DFT results

* Au3Ag4 intermetallic in Immm: SevenNet-l3i5 (machine-learned potential) wavenumber of the lowest-lying optical phonon at the Brillouin zone centre (negative if imaginary) 31.21 cm^-1